Simulation summary

At the PBEsol on rescaled r2SCAN geometries level, PdSi [Pnma] (remark: not checked against measurements) shows an area-normalised bulk conductance in the ballistic limit ([001] direction, 300 K) of 0.463 ×10¹⁵ S/m².
According to RPBE//rev-vdW-DF2, CH₃ adsorbed on the Mo(110) surface precovered with 2.9 × 10^14 (CH₃)₃CN/cm² (in-plane cell area 1.75 nm²) (remark: the same calculation in rev-vdW-DF2 missed its lab check on clean surfaces; the clean surface's cell may differ in width) has a shift in adsorption energy vs. the clean surface (positive if weaker) of 0.36 eV.
According to ωB97X-D3(BJ), the product complex of the gas-phase ligand exchange TaHF4 + AlH3 → TaH2F3 + AlH2F (singlet) has a F-Al MBO (additional reactant–reactant bond) of 0.61 and a net charge of the first reactant fragment from Hirshfeld population analysis of -0.19 e.
At the RPBE on r2SCAN geometries level, iron diffusion via vacancies in hexagonal osmium [No. 194] (Os-site substitutional–vacancy pair, vacancy also on the Os site) shows a Fe magnetic moment at the saddle point of 1.59 μ_B.
At the rev-vdW-DF2 level, the reaction Hf(MeCp)2(CH3)* → Hf(MeCp)(CH3)* + (MeCp)* on Hf/N-terminated HfN(100) (remark: this method missed its lab check; DFT didn't follow the whole path) shows a forward barrier Ea,fwd, referenced to the adsorbed reactant of 0.92 eV.
At the harmonic transition-state theory on RPBE//rev-vdW-DF2 level, chlorine loss from adsorbed SiH₂Cl₂ (SiH₂Cl₂* → SiH₂Cl* + Cl*) on the Si-terminated C54-TiSi₂(111) slab carrying 1.7 preadsorbed C₆H₆/nm² (in-plane cell area 1.82 nm²) (remark: the saddle has no imaginary mode on a rigid slab) shows a 300 °C reverse rate constant per site at unit coverages, log10(k/s⁻¹) of 7.5 and a decadic logarithm of the reactive sticking coefficient at 300 °C in the absence of blocking by the layer of -8.2.
At the DFT-HSE06 level, a defect pair of tellurium incorporated on the arsenic sublattice and oxygen incorporated on the arsenic sublattice in gallium arsenide (charge +1, spin 1/2, about C1 symmetry, nucleus: Ga with 3 As at 2.46 Å, with the most spin) (remark: this charge is never the stable one) shows a ∫(ρ↑ − ρ↓) dV over the atom's Voronoi cell of 0.383 electrons, an integrated s spin density inside the atomic PAW sphere of 0.106 electrons, a Np↑ − Np↓ in the atom's PAW sphere of 0.185 electrons and a d-projected spin magnetization within the atom's PAW sphere of -0.002 electrons.
At the binary-encounter-Bethe (BEB) theory on G0W0 levels//ωB97X-D3(BJ) level, gaseous CoF(CO)3 (name: tricarbonylfluorocobalt) (remark: not checked against measurements; a ground state's spin is unsure) shows a total EI cross section (10 eV) of 0.0818 Å², a total EI cross section (12 eV) of 0.404 Å², a total EI cross section (15 eV) of 1.15 Å², a total EI cross section (20 eV) of 3.08 Å², a total EI cross section (30 eV) of 7.14 Å² and a total EI cross section (50 eV) of 11.3 Å².